Simulation summary

Formula  Space group  Functional  Result
magnesium lanthanum zinc phosphide (Mg₂LaZnP₃)  P6₃/mmc  PET-MAD-S 1.6 (machine-learned potential)  lowest optical phonon at the zone centre (negative if imaginary) 35.02 cm⁻¹
Cs1 Cu1 K4 O2 Se1  P4/mmm  r2SCAN+D3(BJ)-ATM  lowest optical phonon at the zone centre (negative if imaginary) 52.69 cm⁻¹; mean electronic relative permittivity 3.210; long-wavelength refractive index (mean over directions) 1.792